Calculated properties

formula; symmetry; method; result; lab value
Mg2BN2Cl; #44; DFT-r2SCAN; "mass density 2.43 g/cm3; energy relative to the most stable decomposition products 44 meV atom⁻¹; cohesion energy 4.76 eV atom⁻¹"; Mg2BN2Cl (orthorhombic): density 2.385 g/cm³ (powder, X-ray density)
TiHfO4; #88; DFT-PBE; "mass density 7.38 g/cm3; energy relative to the most stable decomposition products 33 meV atom⁻¹; cohesion energy 7.26 eV atom⁻¹"; TiHfO4 (Pbcn): density 7.21 g/cm³
InBaLiP2; #156; DFT-PBE; "mass density 4.23 g/cm3; cohesion energy 3.30 eV atom⁻¹"; -
NaRh2Si2; I4/mmm; DFT-PBEsol; "mass density 5.93 g/cm3; DOS at E_F 0.41 per eV per atom"; -
CrKO2; #227; DFT-r2SCAN; "mass density 4.31 g/cm3; energy relative to the most stable decomposition products 168 meV atom⁻¹; cohesion energy 4.49 eV atom⁻¹"; -
NaBaGdTe3; Cmcm; DFT-PBE; "mass density 5.54 g/cm3; energy relative to the most stable decomposition products 109 meV atom⁻¹; cohesion energy 3.71 eV atom⁻¹"; -
Ir2LaB2; #70; DFT-PBE; "mass density 11.70 g/cm3; energy relative to the most stable decomposition products -50 meV atom⁻¹; cohesion energy 7.03 eV atom⁻¹; DOS at E_F 0.44 per eV per atom"; -
Ba2MnSbO6; I4/mmm; r²SCAN+U+rVV10; mass density 6.83 g/cm3; -
CuMnB2O6; #2; DFT-r2SCAN; "mass density 4.52 g/cm3; energy relative to the most stable decomposition products 68 meV atom⁻¹; cohesion energy 5.65 eV atom⁻¹"; -
CeCs2F6; #164; DFT-PBE; "mass density 4.29 g/cm3; cohesion energy 4.79 eV atom⁻¹"; -
Mn2LiHS2; #119; DFT-r2SCAN; "mass density 3.10 g/cm3; energy relative to the most stable decomposition products 93 meV atom⁻¹; cohesion energy 3.57 eV atom⁻¹"; -
SnAuF8; #12; DFT-PBE; "mass density 4.76 g/cm3; energy relative to the most stable decomposition products 58 meV atom⁻¹; cohesion energy 3.12 eV atom⁻¹"; -